Calculated properties

With HSE06, we obtain for an O vacancy with an extra NH near the interface between amorphous InGaZnO₄ and its amorphous SiO₂ overlayer (structural model 2) (distance from interface 1 into the amorphous InGaZnO₄: 3.2 Å) (remark: one site in one model; a metastable level; the passivant doesn't stay bonded at the defect; includes a wider rearrangement of the stack; this method missed its lab check) a transition level above valence band of amorphous InGaZnO4 (+2/+1) of 1.28 eV.